DFT results

low-density non-crystalline InGaZnO4 (mass density 5.53 g/cm³), In atom (with a share of the trapped electrons; neighbours O at 2.22, 2.31, 2.36 and 2.43 Å; nearest metal Zn at 2.96 Å; 2.47 Å from the defect) at interstitial H (charge -1; as a hydroxyl; nearest metals Zn at 2.4 Å, In at 2.5 Å, In at 2.5 Å, In at 2.6 Å and Ga at 2.9 Å)
functional: r2SCAN
remark: a learned potential made the glass; it may ionize in a larger cell; metals trap two of the electrons, and in HSE06 such forms are almost never as stable as charge +1
number of s electrons gained within the atom's sphere on introducing the defect: 0.26